First-principles data

## alpha-quartz SiO$_2$, magnesium-for-silicon substitution paired with an interstitial lithium atom (Mg$_{Si}$–Li$_{i}$), in the q = -1 charge state
r²SCAN results
q$_{Bader}$(O) averaged over 2 atoms 1.4 Å from the defect center: -1.60 e
q$_{Bader}$(Si) averaged over 2 atoms 2.8 Å from the defect center: 3.21 e
q$_{Bader}$(O) averaged over 2 atoms 2.8 Å from the defect center: -1.59 e
q$_{Bader}$(O) averaged over 2 atoms 3.2 Å from the defect center: -1.63 e
q$_{Bader}$(O) averaged over 2 atoms 3.7 Å from the defect center: -1.63 e
q$_{Bader}$(Si) averaged over 2 atoms 3.7 Å from the defect center: 3.21 e

## hydroxylated monoclinic HfO$_2$(001) surface (7.6 bridging OH/nm²), surface O atom (bonded to H and 2 Hf, and to Hf of the adsorbate; 0.2 Å above the adsorbate-free surface's top heavy atom) beside intact adsorbed HfCp(NMe2)3, surface coverage 0.95 nm⁻²
r2SCAN on r2SCAN+rVV10 geometries results
remark: partly dissociated, with a bond stretched by over 18%; at best metastable, as a reacted form is lower
initial-state Bader charge of O (no core hole): -1.36 e
Q$_{Bader}$ of O (final state, incl. core-hole charge): -0.85 e